- tetragonal Zr₅ZnSb₂ (#140): r2SCAN mass per unit volume 7.43 g cm⁻³, decomposition energy ΔE_d (compound minus competing phases) -2 meV/atom, cohesive energy of the solid 5.05 eV/atom, Fermi-level density of states 0.60 per eV per atom
- hexagonal Hf₂Zr₄Pb₂SnC₄ (#187): r2SCAN heat of formation -0.8 eV/atom
- orthorhombic TiCuAg₂ (#59): r2SCAN site magnetic moment (max.) 0.69 μB, saturation magnetisation μ_0M_s 0.00 T, abs((N_↑ − N_↓)/(N_↑ + N_↓)) at E_F 0.00 %, energy advantage of parallel spin alignment over the best alternative arrangement -32 meV per magnetic atom
- tetragonal Ba₂₄Zr₃TcO₃₁F (#99): r2SCAN heat of formation -2.9 eV/atom
- orthorhombic NaRaBiTe₃ (#63): r²SCAN+rVV10 cell volume per atom 35 Å³/atom
- monoclinic Zr₆CN₅ (#12): r2SCAN modulus of rigidity (G) 164 GPa, modulus of elasticity in tension 405 GPa
- Li2Sr3CuAs3 (Cmcm): r²SCAN+rVV10 mass per unit volume 4.54 g cm⁻³, cohesive energy of the solid 3.60 eV/atom
- orthorhombic Tb₂Te₂Se (#62): r²SCAN+rVV10 (remark: 4f moments left out) total magnetic moment per atom 0.0 μB per atom